RPBE run on substitutional Ru on the Ni site of the Σ9(221)[1-10] symmetric tilt grain boundary in CsCl-type NiAl, 1.35 solute atoms/nm² (remark: not checked against measurements; a lower structure may exist; the solute's site lies off the boundary plane) finished: lowest segregation energy relative to the same kind of site in bulk NiAl (negative if bound) = 0.07 eV